Calculations on a neutral Hg-on-S antisite (next to 1 Cd and 3 Hg) in CdHg2S3 (Cm) (30-atom cell, from the pure elements) with HSE06 (remark: doubtful: it includes the strain energy of another functional's geometry) yield a formation energy of 3.29 eV.

Calculations on a neutral Te-on-In antisite (site 1 of 2) in La2YIn3Te6 (C2/m) (36-atom cell, from the pure elements) with PET-OMat-S (machine-learned potential) yield a formation energy of 0.97 eV.

With PBEsol, we obtain for an O(i)⁰ center in cubic YIn7 (No. 225) (supercell of 32 atoms, under yttrium-rich conditions) a formation energy of -2.44 eV.

With r2SCAN+rVV10, we obtain for a V(I)⁰ center (4-fold site) in tetragonal Li2TlI3 (No. 115) (48-atom host supercell, chemical potentials taken from the elemental phases) a formation energy of 4.36 eV.

Calculations on a neutral Ta vacancy in Ta2NbMoCo12 (C2) (32-atom cell, from the pure elements) with LDA (remark: doubtful: it includes the strain energy of another functional's geometry) yield a formation energy of 5.83 eV.

Calculations on an Y(i)⁰ center in hexagonal YH2Cl (No. 191) (32-atom host supercell, chemical potentials taken from the elemental phases) with SevenNet-l3i5 (machine-learned potential) yield a formation energy of -0.35 eV.

Calculations on a Ba(Ti)⁰ center in cubic Ba2ZrTiO6 (No. 225) (40-atom host supercell, chemical potentials taken from the elemental phases) with PBEsol yield a formation energy of 9.80 eV.

Calculations on a V(Ta)⁰ center in trigonal TiTa2Ru6Al3 (No. 164) (36-atom host supercell, chemical potentials taken from the elemental phases) with r2SCAN+SOC (remark: doubtful: it includes the strain energy of another functional's geometry) yield a formation energy of 5.67 eV.

Calculations on an Al(Au)⁰ center in hexagonal HfAuAl (No. 187) (36-atom host supercell, chemical potentials taken from the elemental phases) with PBEsol yield a formation energy of 0.53 eV.

Calculations on a V(Mo)⁰ center in tetragonal MoNi9Ga2 (No. 123) (48-atom host supercell, chemical potentials taken from the elemental phases) with r2SCAN yield a formation energy of 1.57 eV.

Calculations on a V(Pt)⁰ center in orthorhombic Ca3Pt2Rh2Ge4 (No. 71) (33-atom host supercell, chemical potentials taken from the elemental phases) with PET-OMat-S (machine-learned potential) yield a formation energy of 1.84 eV.

Calculations on a neutral In vacancy (site 2 of 2) in In3AlAs4 (Amm2) (32-atom cell, from the pure elements) with PBEsol yield a formation energy of 3.08 eV.

With r2SCAN, we obtain for a V(C)⁰ center (site 5 of 7) in monoclinic GeSi7C7Sn (No. 8) (48-atom host supercell, chemical potentials taken from the elemental phases) a formation energy of 1.61 eV.

Calculations on a V(Ga)⁰ center (site 1 of 3) in tetragonal Ba2ZnIn3Ga4 (No. 115) (30-atom host supercell, chemical potentials taken from the elemental phases) with PBEsol yield a formation energy of 0.74 eV.

Calculations on an O(i)⁰ center in monoclinic InGaSSe (No. 12) (24-atom host supercell, chemical potentials taken from the elemental phases) with MACE-MPA-0+D3(BJ) (machine-learned potential) yield a formation energy of -1.11 eV.

Calculations on a P(S)⁰ center in rhombohedral Zr4P3S (No. 166) (32-atom host supercell, chemical potentials taken from the elemental phases) with PBEsol yield a formation energy of 0.26 eV.

With HSE06, we obtain for a neutral Nb vacancy (site 2 of 3) in Nb10Si6C (P-31m) (34-atom cell, from the pure elements) (remark: doubtful: it includes the strain energy of another functional's geometry) a formation energy of 2.14 eV.

Calculations on a neutral As vacancy (site 4 of 4) in As8Te3 (C2/m) (33-atom cell, Te-rich) with MACE-MPA-0 (machine-learned potential) (remark: doubtful: it includes the strain energy of another functional's geometry) yield a formation energy of 1.03 eV.

With r2SCAN+SOC, we obtain for a Hf(i)⁰ center in triclinic Hf6Ir5Rh (No. 2) (24-atom host supercell, chemical potentials taken from the elemental phases) (remark: doubtful: it includes the strain energy of another functional's geometry) a formation energy of 5.50 eV.

With HSE06, we obtain for a neutral Al vacancy (next to 2 Al, 4 As and 2 Sb) in Al2AsSb (Cm) (32-atom cell, from the pure elements) (remark: doubtful: it includes the strain energy of another functional's geometry) a formation energy of 0.96 eV.

With LDA, we obtain for a C(N)⁰ center in triclinic HgZnC4N4S4 (No. 1) (28-atom host supercell, chemical potentials taken from the elemental phases) (remark: doubtful: it includes the strain energy of another functional's geometry) a formation energy of 4.23 eV.

Calculations on a neutral O interstitial in NaCuS (P63/mmc) (24-atom cell, from the pure elements) with r2SCAN yield a formation energy of -0.42 eV.

Calculations on a V(Ru)⁰ center in monoclinic RuIr3 (No. 12) (supercell of 32 atoms, under iridium-rich conditions) with r2SCAN yield a formation energy of 1.65 eV.

With MACE-MPA-0 (machine-learned potential), we obtain for a Pt(Ni)⁰ center (site 1 of 4) in monoclinic Fe6CoPtNi4 (No. 8) (36-atom host supercell, chemical potentials taken from the elemental phases) a formation energy of -0.34 eV.